{"formula": "clean ruthenium (0001) versus OH-terminated amorphous SiO2 (4.1 OH/nm²)", "case": "initial uptake of tricarbonyl(trimethylenemethane)ruthenium after the inhibitor 1-hexyne (100 Pa; a full layer wherever it stays), partial pressure of the precursor: 10 Pa", "xc": "transition-state theory on optB88-vdW//r2SCAN+rVV10 (no better than guessing on published processes)", "remark": "r2SCAN+rVV10 missed its lab check on sticking probabilities; first steps on ideal surfaces, not a film's selectivity; one patch of a glass that a learned potential made; the limits are for a further step that takes 1 s or no time; the reference surface relaxed to a lower form; the slab has a lower form; this approach missed its lab check on selectivity; uptake on Ru(0001) may be too low", "lower bound on the base-10 logarithm of the uptake rate on Ru(0001) relative to SiO2 at 250 °C": -71.3, "lower bound on the base-10 logarithm of the uptake rate on Ru(0001) relative to SiO2 at 350 °C": -59.7, "upper limit of log10 of the uptake rate on Ru(0001) over that on SiO2 at 250 °C": -69.0, "upper limit of log10 of the uptake rate on Ru(0001) over that on SiO2 at 350 °C": -55.8}